CrCdTe2 (space group R3m) by MACE-MPA-0 (machine-learned potential) → C44 6.34 GPa, ν_VRH 0.377, polycrystalline P-wave velocity 2.961 km/s, vt (polycrystal) 1.317 km/s, Debye temperature derived from elastic moduli 135.9 K
V2W2S5Te3 (space group Cm) by PBE+D3(BJ) → formation energy per atom -0.66 eV/atom
FeMn(110) (space group Pm-3m), thickness t = 5.9 Å by PBEsol → density of states within about 0.2 eV of the Fermi energy 1.542 states/eV per atom, degree of spin polarisation around EF 26.16 %, maximum spin magnetic moment on a single atom 2.122 μB
Zn2Mg3O5 (space group C2/m) by PBE → me* 0.29 m_0
Y2OTe2 (space group P-6m2), (11-20) surface, 8.0 Å film by LDA → EA 3.68 eV
H2Al2SO3, neutral Al vacancy (V(Al)) (4-fold site) in a sheet, 32-atom host supercell by PBEsol → net μ_spin per cell 1 μB, maximum spin magnetic moment on a single atom 0.072 μB
NiSi2 (space group Fm-3m), Bi substituting for Si, 12.5% Bi by PBE → density of states within about 0.4 eV of the Fermi energy 0.368 states/eV per atom
AgPt (space group P4/mmm) by PBE → calculated density 15.21 g/cm^3, mean nearest-neighbour (NN) spacing 2.790 Å, average nearest-neighbor distance around Pt (CN = 12) 2.863 Å, average nearest-neighbor distance around Ag (CN = 12) 2.863 Å